ZnPd2SiO5 in I-42d
functional: r2SCAN
magnetic moment per atom: 0.0 Bohr magnetons per atom

cubic Ti₄As₃ in I-43d
functional: r2SCAN
bulk modulus: 141 GPa

hexagonal Ba₃MoTc₂O₉ in P6₃/mmc, double counting: following, bands: r2scan, kelvin: 600
functional: r2SCAN+DMFT at 600 K
magnetic-ion character at the poorer band edge in DMFT, set to 0 if gapless or if a wide band determines the gap: 0.00 %

tetragonal WFe₅B₂ in I4/mcm, (102) surface plane
functional: r2SCAN
surface energy γ: 2.1 J m⁻²